With MACE-MPA-0 (machine-learned potential), we obtain for Cr3S3Se3V (space group P1) (remark: not the ground state) a formation energy per atom of -0.66 eV per atom.

Calculations on Sn3GeO8 (space group Immm) with DFT (r2SCAN) yield a frequency of the highest optical mode at Γ in the computed cell of 800.7 cm-1 and a mixing energy relative to GeO2 and SnO2 in the P42/mnm structure of 35.13 meV/atom.

Calculations on Ag2Cu2InSn (space group I4mm) with hybrid DFT (HSE06) yield a formation energy per atom of 0.05 eV per atom.

Calculations on F6SrV (space group R-3m) with DFT (PBEsol) yield a largest atomic spin magnetic moment of 0.815 Bohr magnetons.

Calculations on MgHg3RhNi (space group C2/m) (at 8 GPa) with MACE-MPA-0 (machine-learned potential) yield a volume of 19.1 Å³/atom.

With r2SCAN+rVV10, we obtain for Sc3Zn2Ga (space group P-3m1) a density of states within about 0.2 eV of the Fermi energy of 0.673 states/eV per atom.

With r2SCAN+SOC, we obtain for Au2In2MgSr (space group P-3m1) a formation energy per atom of -0.61 eV per atom.

Calculations on BiFO2Pb (space group P21/m) with SevenNet-l3i5 (machine-learned potential) yield a G_VRH of 17.50 GPa, a Young's modulus (Voigt–Reuss–Hill average) of 46.80 GPa, a polycrystalline Poisson's ratio ν (Hill average) of 0.337, an isotropic aggregate V_P of 2.953 km/s, a speed of sound (shear waves, polycrystal) of 1.464 km/s and a θ_D^el of 183.3 K.